DFT results

Calculations on SrZnOSe [P63mc] with r2SCAN meta-GGA yield a ΔE_f of -2.0 eV/atom.